| crystal | symmetry | system | experimental value | functional | remark | result |
|---|---|---|---|---|---|---|
| LiGaI₄ (lithium tetraiodogallate) | No. 82 | - | - | hybrid DFT (HSE06) | - | computed widest band gap in the vicinity of the Fermi level 3.722 eV; computed energy separation between the highest filled and lowest empty states 3.722 eV |
| Ga5AlSb6 | Pmm2 | neutral Sb vacancy (site 1 of 4), 24-atom cell | - | hybrid DFT (HSE06) | - | computed energy separation between the highest filled and lowest empty states 0.000 eV |
| HfTl₂Br₂I₄ | No. 12 | - | - | DFT-PBEsol | - | heat of formation -1.10 eV atom⁻¹ |
| Mg4AuSn | R-3m | - | - | rMS-RPBEl | - | density of states N(E) averaged over approximately E_F ± 0.4 eV 0.368 states/eV per atom |
| SnIrTiNa | No. 216 | - | - | hybrid DFT (HSE06) | - | optical absorption threshold at 10 per micron 2.232 eV; R(589 nm) 45.35 %; refractive index n (λ = 589 nm) 5.123; optical extinction coefficient at a wavelength of 589 nm 0.074; refractive index n (λ = 193 nm) 1.440; optical extinction coefficient at a wavelength of 193 nm 2.050 |
| Y₅LaSb₆ | No. 12 | - | - | optPBE-vdW | doubtful: it includes the strain energy of another functional's geometry | heat of formation -1.22 eV atom⁻¹ |
| Y3Ru2Ni | P4/mmm | neutral Ru-on-Y antisite (8-fold site), 24-atom cell, from the pure elements | - | DFT-PBEsol | doubtful: a label or description may not fit the structure that was computed | formation enthalpy 2.29 eV |
| Mg₂BaP₂ | No. 139 | - | - | DFT (r2SCAN) | - | a-axis length 4.238 Å; c lattice constant 13.44 Å |
| CaB2N3H13 | P21/c | C substituting for N (site 3 of 3), 1 in 12 | - | r²SCAN+D3(BJ) | - | total magnetic moment per cell 1 Bohr magnetons |
| yavapaiite-type ZrBaP₂O₈ | - | V_O[0] center (site 1 of 3), relative to the pure elements, supercell of 36 atoms | - | AM05 | - | formation enthalpy 4.60 eV |
| MgTi4N5 | Immm | (001) surface, 14.9 Å film | - | DFT (r2SCAN) | - | surface energy σ 3.15 J m⁻² |
| Zn₃CuNb₂ | No. 194 | (101̄0) face, 13.0 Å thick layer | - | DFT-PBEsol | - | surface energy σ 2.03 J m⁻² |
| TiHf₄CN₄ | No. 87 | O_N center, substituted fraction x = 1/16 | - | DFT (r2SCAN) | - | substitution energy E_sub -1.29 eV |
| NbCaO₃ | No. 62 | (001) face, 10.9 Å thick layer | - | BLYP | - | density of states N(E) averaged over approximately E_F ± 0.2 eV 0.351 states/eV per atom |
| V5Cu | P2/m | - | - | DFT-PBEsol | doubtful: it relaxed to a cell whose proportions differ from the given one's by over 8% | bulk modulus K 193 GPa |
| Al₂PAs | No. 166 | - | - | DFT (LDA) | doubtful: it includes the strain energy of another functional's geometry | heat of formation -0.32 eV atom⁻¹ |
| CoNbP | No. 157 | V_Co[0] center, 27-atom host supercell | - | DFT (r2SCAN) | - | avg. 1NN radial relaxation around the defect (+ outward, − inward) -0.017 Å; largest host-atom relaxation distance 0.136 Å |
| MoNb₁₁ | No. 65 | (010) face, 6.9 Å thick layer | - | DFT (r2SCAN) | - | surface energy σ 2.28 J m⁻² |
| Zr₂Si (dizirconium silicide) | No. 140 | Ba_Zr center, substituted fraction x = 1/16 | - | DFT (r2SCAN) | - | substitution energy E_sub 4.21 eV |
| Ce2Co3IrB4C2 | C222 | - | - | MACE-MPA-0 (machine-learned potential) | - | heat of formation -0.53 eV atom⁻¹ |
| LiNbO₂ (lithium niobite) | No. 160 | - | - | hybrid DFT (HSE06) | - | computed bandgap 2.48 eV |
| ScCaS₂ | No. 166 | Nᵢ[0] center, 28-atom host supercell | - | TASK | - | density of states N(E) averaged over approximately E_F ± 0.4 eV 0.329 states/eV per atom |
| α-ferric oxide | - | (112̄0) face, 4.7 Å thick layer | Fe2O3 (α, R-3c): electron affinity 4.5 eV | HSEsol | - | EA 5.54 eV |
| Sr₆As₂PAt₃ | No. 12 | - | - | DFT-PBEsol | doubtful: two programs disagree under PBEsol | m_e* 0.17 m_e |